Computed values

At the rev-vdW-DF2 level, Ti(HCl)NCl$_3$ on the N/Ti-terminated (100) surface of TiN (remark: some starts fell apart, so it may be short-lived) shows a shortest Ti–N bond length between adsorbate and surface of 2.05 angstrom, a shortest Ti(adsorbate)–Ti(surface) bond length of 2.78 angstrom, a shortest Cl–Ti bond length between adsorbate and surface of 2.48 angstrom, a shortest N–Ti bond length between adsorbate and surface of 1.84 angstrom, a length of the longest Ti-Cl bond within the adsorbed species of 2.77 angstrom and an adsorbate Cl–H bond length of 1.31 angstrom.